Simulation summary

We ran r²SCAN on dilute N replacing P (N$_{P}$) in cubic BaIrP (barium iridium phosphide) (P2$_{1}$3) (remark: with a chemical potential of -2.54 eV for the replaced atom) and found that its dissolution energy from the elemental solute is 0.67 eV.